First-principles data

formula, symmetry, system, method, remark, result
monoclinic Co2Ge3O8, C2/m, "(100) slab, 4.8 Å film", DFT (r2SCAN), -, calculated Eg 1.35 eV
tetragonal AuGa5Te8, P-42m, "neutral interstitial Li atom, 28-atom cell, from the pure elements", PET-OMat-S+D3(BJ) (machine-learned potential), -, energy of formation -1.10 eV
rhombohedral ordered ZnSe0.6Te0.4, R3m, "(11-20) slab, 8.2 Å film", hybrid DFT (HSE06), -, EA 3.36 eV
L12 CoPt3, -, "Na-for-Pt substitution, 1 in 24", SevenNet-l3i5 (machine-learned potential), -, substitutional energy 0.63 eV
tetragonal Np2Pt2In, P4/mbm, "(100) slab, 7.6 Å film", DFT (PBEsol), not the ground state, WF 3.25 eV
hexagonal Ca2Mg2CuP3, P63/mmc, "neutral Mg antisite on the Cu site, 48-atom cell, from the pure elements", hybrid DFT (HSE06), doubtful: it includes the strain energy of another functional's geometry, energy of formation 1.21 eV
rhombohedral ordered Ga0.25Al0.75As, R3m, "Sn-for-Al substitution (site 4 of 6), 1 in 18", PET-OMat-S (machine-learned potential), -, substitutional energy 1.25 eV
Pd2Co2Ni2Si3, Amm2, -, SOGGA, -, mean atomic volume 11.7 Å³ per atom